DFT results

Task: estimate the HSE06 result for tetragonal Ta2P in I4/mcm.
Answer: bulk modulus 242 GPa

Q: What does PBEsol give for tetragonal PdIr3La2Si4 in P-4m2?
A: The bulk modulus is 168 GPa.

Task: estimate the PET-OMat-S (machine-learned potential) result for rhombohedral ZnPdO2 in R-3m.
Answer: bulk modulus 133 GPa

Q: What does HSE06 give for tetragonal AlMo2Ni3 in P4/mmm?
A: The bulk modulus is 231 GPa.

Task: estimate the r2SCAN result for cubic Cu3BeO4 in P-43m (remark: doubtful: the cell is unstable against strain in DFT).
Answer: bulk modulus 173 GPa

Task: estimate the PBEsol result for tetragonal Zn2Rh4TiMg in P4/mmm.
Answer: bulk modulus 185 GPa

Q: What does PBEsol give for rhombohedral GaCu2CoSc4 in R-3m?
A: The bulk modulus is 103 GPa.

Q: What does PBEsol give for trigonal Rh3Mn2Sb in P-3m1?
A: The bulk modulus is 196 GPa.